Calculated properties

With r²SCAN+rVV10, we obtain for CoMnSe2 (Cm) a theoretical density of 5.48 g/cm³, a formation energy with respect to competing phases of 79 meV/atom and an energy of cohesion of 4.00 eV atom⁻¹.
Calculations on HgMoO4 (I-4) with r2SCAN yield an E_form of -1.4 eV atom⁻¹.
With r²SCAN+rVV10, we obtain for InLi3Si2Zn (I212121) a net spin moment of 0.0 μ_B/atom.
Calculations on BaBeTiO4 (P-3) with r2SCAN yield a theoretical density of 4.36 g/cm³, a formation energy with respect to competing phases of 82 meV/atom and an energy of cohesion of 6.31 eV atom⁻¹.